{"formula": "SnHf₂GeO₈", "sg": "Cmmm, orthorhombic", "xc": "SG4", "mean electron mass [m_e]": 0.34}
{"formula": "Cd₄Sn₂Se₃Te₃", "sg": "Cm, monoclinic", "xc": "DFT-HSE06", "mean electron mass [m_e]": 0.36}
{"formula": "H₄MnAs₃NS₆", "sg": "R3, rhombohedral", "case": "under biaxial strain of +1.5% in the (0001) plane", "xc": "DFT-r2SCAN", "mean electron mass [m_e]": 1.05}
{"formula": "SiGe", "sg": "I-4", "xc": "DFT-r2SCAN", "remark": "doubtful", "mean electron mass [m_e]": 0.26}
{"formula": "Al₄As₃Sb", "sg": "R3m, rhombohedral", "case": "-2% [0001] uniaxial strain", "xc": "N12", "mean electron mass [m_e]": 0.33}
{"formula": "LaLiCdAs2", "sg": "P3m1", "case": "-0.75% biaxial strain in the (0001) plane", "xc": "DFT (LDA)", "mean electron mass [m_e]": 0.43}
{"formula": "Al₄SrBaO₈", "sg": "P1, triclinic", "xc": "DFT-PBEsol", "mean electron mass [m_e]": 0.41}
{"formula": "Ga2B2N3As", "sg": "Imm2", "case": "on the lattice of Al2B2N3As", "xc": "r2SCAN+rVV10", "remark": "doubtful", "mean electron mass [m_e]": 0.90}
{"formula": "C₄H₆N₂S₂Sn", "sg": "Pmmn, orthorhombic", "xc": "r2SCAN+D3(BJ)", "mean electron mass [m_e]": 1.26}
{"formula": "LaLi₃As₂", "sg": "P-3m1, trigonal", "xc": "DFT-r2SCAN", "mean electron mass [m_e]": 0.34}
{"formula": "C₂As₂F₁₂N₂Te₄", "sg": "P2₁/c, monoclinic", "case": "0.5 GPa", "xc": "DFT (LDA)", "mean electron mass [m_e]": 2.36}
{"formula": "Ga₂B₂P₃Sb", "sg": "R3m, rhombohedral", "xc": "LAK", "mean electron mass [m_e]": 0.25}
{"formula": "Sc₂H₂ClBr₃", "sg": "P3m1, trigonal", "xc": "r2SCAN+D3(BJ)", "remark": "doubtful", "mean electron mass [m_e]": 2.01}
{"formula": "C₈H₁₀FNO", "sg": "P-1, triclinic", "xc": "rVV10", "mean electron mass [m_e]": 3.44}
{"formula": "SnMgP₂O₈", "sg": "C2/m, monoclinic", "xc": "r2SCAN-L", "mean electron mass [m_e]": 0.58}
{"formula": "MoLaN₃", "sg": "P2₁/m, monoclinic", "case": "under biaxial strain of -2% in the (001) plane", "xc": "DFT-PBEsol", "mean electron mass [m_e]": 0.71}
{"formula": "In₂CS", "sg": "I-42d, tetragonal", "xc": "TASK", "mean electron mass [m_e]": 0.13}
{"formula": "CIn₄Cl₆O", "sg": "R3m, rhombohedral", "xc": "rVV10", "mean electron mass [m_e]": 0.86}
{"formula": "ScHgCsF₆", "sg": "P312, trigonal", "xc": "DFT (LDA)", "mean electron mass [m_e]": 0.88}
{"formula": "AuPS₂", "sg": "Pm, monoclinic", "xc": "vdW-DF3-opt2", "mean electron mass [m_e]": 0.36}
{"formula": "CdZn4S2Se3", "sg": "R3m", "case": "-2.4% biaxial strain in the (0001) plane", "xc": "DFT-PBEsol", "mean electron mass [m_e]": 0.11}
{"formula": "SnSiO₄", "sg": "P312, trigonal", "case": "under biaxial strain of -1.5% in the (0001) plane", "xc": "SCAN+rVV10", "mean electron mass [m_e]": 0.59}
{"formula": "HgBe3S3Te", "sg": "P3m1", "xc": "DFT-PBEsol", "mean electron mass [m_e]": 0.24}
{"formula": "HgPb₄Se₅", "sg": "R-3m, rhombohedral", "xc": "DFT-PBEsol", "remark": "doubtful: the gap is so narrow that the bands may be inverted", "mean electron mass [m_e]": 0.12}